{"compound": "α-alumina", "system": "(N_{O}–V_{O}) defect complex, charge 0, spin 1/2, about C1 symmetry, nucleus: Al with 5 O at 1.84 to 1.94 Å, 3.39 Å from the atom with the most spin", "method": "PBEsol on HSE06 geometries", "remark": "the isotropic part lacks core polarization", "isotropic ²⁷Al HFCC [MHz]": 193, "axial hyperfine coupling constant b of ²⁷Al with A∥ = a + 2b [MHz]": 13.7}
{"compound": "wurtzite aluminum nitride", "system": "V_{N}, charge +2, spin 1/2, about C3v symmetry, nucleus: Al with 3 N at 1.83 to 1.84 Å, with the most spin, mean of 3 alike", "method": "HSE", "remark": "the isotropic part lacks core polarization", "isotropic ²⁷Al HFCC [MHz]": 44.9, "axial hyperfine coupling constant b of ²⁷Al with A∥ = a + 2b [MHz]": 11.6}